Computed values

* Ba1 Mg1 S3 Sr1 (Pnma): r²SCAN+rVV10 calculated least direct gap 2.82 eV